First-principles data

With r2SCAN+rVV10, we obtain for rutile-structured TiO₂ with 2 calcium substituted for titanium and 2 missing oxygen atoms per 8 formula units (lowest arrangement found, stress-free, space group Ima2) (remark: not checked against measurements; the rutile cell is probably only metastable; the rutile cell is partly reconstructed) an O contribution to the valence band maximum of 0.98, a proportion of the conduction band edge derived from titanium states of 0.91 and a proportion of the conduction band edge derived from oxygen states of 0.08.